yttrium monoxide in R-3m, No. 166 by r²SCAN → shear modulus 52.1 GPa, elastic modulus 135 GPa, Poisson's ratio 0.30, ρ_calc 4.82 g/cm^3, hydrostatic bulk modulus 111 GPa, universal anisotropy index A^U 0.43
ScMn2 in Fd-3m by r²SCAN → shear modulus 55.6 GPa, elastic modulus 129 GPa, Poisson's ratio 0.16, ρ_calc 4.94 g/cm^3, hydrostatic bulk modulus 62.5 GPa, universal anisotropy index A^U 0.05
Si1 Ti5 in R32, No. 155 by r²SCAN → shear modulus 51.8 GPa, elastic modulus 137 GPa, Poisson's ratio 0.32, ρ_calc 4.58 g/cm^3, hydrostatic bulk modulus 128 GPa, universal anisotropy index A^U 2.0
Al1 Mn2 Ru3 in Cmmm, No. 65 by r²SCAN → shear modulus 118 GPa, elastic modulus 299 GPa, Poisson's ratio 0.26, ρ_calc 9.15 g/cm^3, hydrostatic bulk modulus 212 GPa, universal anisotropy index A^U 0.61
Zr3MnRu4 in P4/mmm by r²SCAN → shear modulus 88.5 GPa, elastic modulus 229 GPa, Poisson's ratio 0.30, ρ_calc 9.23 g/cm^3, hydrostatic bulk modulus 188 GPa, universal anisotropy index A^U 0.25
yttrium hydroxysulfate in P21/c, No. 14 by r²SCAN → shear modulus 41.0 GPa, elastic modulus 103 GPa, Poisson's ratio 0.26, ρ_calc 3.79 g/cm^3, hydrostatic bulk modulus 67.4 GPa, universal anisotropy index A^U 0.43
Mn1 Sc5 in C2/m, No. 12 by r²SCAN → shear modulus 33.6 GPa, elastic modulus 84.3 GPa, Poisson's ratio 0.25, ρ_calc 3.35 g/cm^3, hydrostatic bulk modulus 57.1 GPa, universal anisotropy index A^U 0.98
Ca2RhIn in Cm by r2SCAN+rVV10 → shear modulus 11.4 GPa, elastic modulus 29.9 GPa, Poisson's ratio 0.32, ρ_calc 4.70 g/cm^3, hydrostatic bulk modulus 9.4 GPa, universal anisotropy index A^U 13
Co7 Ge1 in Pmm2, No. 25 by r²SCAN → shear modulus 83.6 GPa, elastic modulus 221 GPa, Poisson's ratio 0.32, ρ_calc 9.15 g/cm^3, hydrostatic bulk modulus 206 GPa, universal anisotropy index A^U 0.26
La3BeVS7 in P63 by r²SCAN → shear modulus 29.7 GPa, elastic modulus 76.3 GPa, Poisson's ratio 0.29, ρ_calc 4.33 g/cm^3, hydrostatic bulk modulus 59.4 GPa, universal anisotropy index A^U 0.09
Pr1 S3 Tm1 in P21/m, No. 11 by r²SCAN → shear modulus 41.0 GPa, elastic modulus 106 GPa, Poisson's ratio 0.29, ρ_calc 5.86 g/cm^3, hydrostatic bulk modulus 82.3 GPa, universal anisotropy index A^U 0.16
Ag4Zn2Al3 in C2/m by r²SCAN → shear modulus 34.0 GPa, elastic modulus 91.4 GPa, Poisson's ratio 0.35, ρ_calc 7.30 g/cm^3, hydrostatic bulk modulus 97.3 GPa, universal anisotropy index A^U 0.69
Dy3 In1 S6 in Pnnm, No. 58 by r²SCAN → shear modulus 42.4 GPa, elastic modulus 110 GPa, Poisson's ratio 0.29, ρ_calc 6.21 g/cm^3, hydrostatic bulk modulus 87.5 GPa, universal anisotropy index A^U 0.12
Ag4 Ba1 In6 in P-6m2, No. 187 by r²SCAN → shear modulus 19.8 GPa, elastic modulus 53.2 GPa, Poisson's ratio 0.34, ρ_calc 7.93 g/cm^3, hydrostatic bulk modulus 57.0 GPa, universal anisotropy index A^U 0.13
FeSn2O2Cl2 in C2/m by r2SCAN+U+rVV10 → shear modulus 19.2 GPa, elastic modulus 48.3 GPa, Poisson's ratio 0.26, ρ_calc 4.84 g/cm^3, hydrostatic bulk modulus 28.1 GPa, universal anisotropy index A^U 1.6
Al3C in R-3m by r²SCAN → shear modulus 70.7 GPa, elastic modulus 178 GPa, Poisson's ratio 0.26, ρ_calc 2.89 g/cm^3, hydrostatic bulk modulus 123 GPa, universal anisotropy index A^U 2.9